DFT results

formula & system & theory & remark & nearest-neighbor S-Zr distance (charge state -1) [Å] & off-centre displacement of the S atom at charge -1 [Å] & nearest-neighbor S-Zr distance (charge state -2) [Å] & off-centre displacement of the S atom at charge -2 [Å] & nearest-neighbor S-Zr distance (charge state -4) [Å] & off-centre displacement of the S atom at charge -4 [Å] \\
\hline
polar orthorhombic zirconia & sulfur-for-oxygen substitution, at the 4a Wyckoff position with 3 Zr + 1 O neighbours, average distance 2.23 Å & DD-RSH-CAM & this charge state isn't settled & 2.40 & 0.41 & 2.41 & 0.39 & 2.42 & 0.24 \\